Within PBE+D3, the neutral point defect V_O (next to 6 Mg) in trigonal Mg2ZnO3 (space group P-3m1, no. 164) (biaxially strained by +1.2% in the (0001) plane ({111} in cubic notation), cell of 24 atoms) is found to have a calculated E_LUMO − E_HOMO of 1.260 eV.
Within HSE06 hybrid DFT, the point defect N_C in a sheet of C (biaxial strain ε∥ = +1.5%, N doping level 12.5%) is found to have a calculated E_LUMO − E_HOMO of 0.000 eV.
Within GFN1-xTB (tight binding), the point defect As_Ge (site 4 of 6) in monoclinic Ge6Si (space group C2/m, no. 12) (substitution level 1/36) is found to have a calculated E_LUMO − E_HOMO of 0.000 eV.
The point defect Zn_In in chalcopyrite CuInTe2 (substitution level 1/8) was studied in DFT (PBE), where its calculated E_LUMO − E_HOMO equals 0.000 eV.
In substituting for Si (site 5 of 5) in SiSn (space group Cm) (1 in 15) was studied in DFT (PBE), where its calculated E_LUMO − E_HOMO equals 0.000 eV.
orthorhombic InAs (space group Imm2, no. 44) (at a (110) biaxial strain of +2.25%) was studied in r2SCAN+rVV10, where its calculated E_LUMO − E_HOMO equals 0.000 eV.
Within HSEsol, orthorhombic ordered Sn0.1875Si0.1875Ge0.625 (space group Imm2, no. 44) (remark: doubtful: the step to a band edge, which was taken from another method's bands, may not hold here) is found to have a calculated E_LUMO − E_HOMO of 0.000 eV.
rhombohedral Cd2Hg2SeTe3 (space group R3m, no. 160) was studied in r2SCAN+D4, where its calculated E_LUMO − E_HOMO equals 0.000 eV.
Mn substituting for Zn (site 3 of 3) in Mg2Zn3O5 (space group R3m) (16.7% Mn) was studied in PBE+U, where its calculated E_LUMO − E_HOMO equals 0.000 eV.
Within r2SCAN+D3(BJ)-ATM, the point defect Mo_Nb in tetragonal PNbS4 (space group I-4, no. 82) (substitution level 1/8) is found to have a calculated E_LUMO − E_HOMO of 0.000 eV.
The point defect C_N (next to 3 Al and 1 In) in monoclinic In2GaAl3N6 (space group Cm, no. 8) (substitution level 1/18) was studied in PBEsol+D3(BJ) (remark: doubtful), where its calculated E_LUMO − E_HOMO equals 0.048 eV.
Al substituting for Hg in cinnabar (HgS) (space group P3221) (16.7% Al) was studied in DFT-LDA, where its calculated E_LUMO − E_HOMO equals 0.000 eV.
Within r2SCAN meta-GGA, the neutral point defect Sn_Te in rock-salt SnTe (space group Fm-3m, no. 225) (32-atom host supercell) (remark: doubtful: the moment doesn't fit the electron count, so bands are partly filled on this k-mesh) is found to have a calculated E_LUMO − E_HOMO of 0.000 eV.
trigonal Sn4Ge7Si (space group P3m1, no. 156) was studied in rev-vdW-DF2, where its calculated E_LUMO − E_HOMO equals 0.000 eV.
The neutral point defect V_O (8-fold site) in hexagonal K6MnO4 (space group P6_3mc, no. 186) (44-atom host supercell) was studied in r2SCAN meta-GGA, where its calculated E_LUMO − E_HOMO equals 0.047 eV.
Within PBE+D3, rhombohedral InGa2Al2Sb5 (space group R3m, no. 160) is found to have a calculated E_LUMO − E_HOMO of 0.000 eV.
Within HSE06 hybrid DFT, the neutral point defect N_i in monoclinic GeSi2N4 (space group P2_1/m, no. 11) (28-atom host supercell) is found to have a calculated E_LUMO − E_HOMO of 2.876 eV, a total spin magnetic moment of the cell of 1 Bohr magnetons and a maximum spin magnetic moment on a single atom of 0.589 Bohr magnetons.
Within GFN1-xTB (tight binding), the neutral point defect V_C (site 1 of 6) in monoclinic PbSi5C6 (space group Pm, no. 6) (24-atom host supercell) is found to have a calculated E_LUMO − E_HOMO of 0.000 eV.
Within BLYP, the neutral point defect Hf_i in rhombohedral Hf2IrAgSn2 (space group R3m, no. 160) (24-atom host supercell) (remark: doubtful: the moment doesn't fit the electron count, so bands are partly filled on this k-mesh) is found to have a calculated E_LUMO − E_HOMO of 0.000 eV.
The point defect Sb_Si in B20 CoSi (substitution level 1/16) was studied in DFT (PBE), where its calculated E_LUMO − E_HOMO equals 0.000 eV.
The point defect Zn_Ga (site 1 of 2) in orthorhombic ordered In0.5Ga0.5As (space group Amm2, no. 38) (substitution level 1/8) was studied in r2SCAN meta-GGA, where its calculated E_LUMO − E_HOMO equals 0.000 eV.
Within r2SCAN meta-GGA, Cd substituting for In in InGa2AsSb2 (space group I-4m2) (1 in 5) is found to have a calculated E_LUMO − E_HOMO of 0.000 eV.
Within r2SCAN+D3(BJ), the neutral point defect V_Mo (site 1 of 3) in trigonal WMo3S4Se4 (space group P3m1, no. 156) (36-atom host supercell) is found to have a calculated E_LUMO − E_HOMO of 0.000 eV.
Within DFT (PBE), the point defect P_Si (site 7 of 11) in trigonal SnSi11 (space group P3m1, no. 156) (substitution level 1/44) is found to have a calculated E_LUMO − E_HOMO of 0.000 eV.